Calculated properties

BaHg2Tl7 (P4/mmm) was studied in r2SCAN+rVV10, where its net magnetic moment μ equals 0.00 Bohr magnetons per atom. Within vdW-DF-cx, moly disulfide (MoS<sub>2</sub>) (No. 12) is found to have a net magnetic moment μ of 0.00 Bohr magnetons per atom. trigonal BaSi2 (P-3m1) was studied in r2SCAN+rVV10, where its net magnetic moment μ equals 0.00 Bohr magnetons per atom. HfTcBeB (No. 38) was studied in r2SCAN, where its net magnetic moment μ equals 0.00 Bohr magnetons per atom. CaPdAs (No. 62) was studied in r2SCAN, where its net magnetic moment μ equals 0.00 Bohr magnetons per atom. Tl<sub>2</sub>Ca<sub>2</sub>O<sub>3</sub> (No. 166) was studied in HSE06, where its net magnetic moment μ equals 0.00 Bohr magnetons per atom. BaPtSnO<sub>4</sub> (No. 62) was studied in r2SCAN, where its net magnetic moment μ equals 0.00 Bohr magnetons per atom. Rb<sub>2</sub>Sn<sub>2</sub>Te<sub>3</sub> (No. 199) was studied in PBE, where its net magnetic moment μ equals 0.00 Bohr magnetons per atom.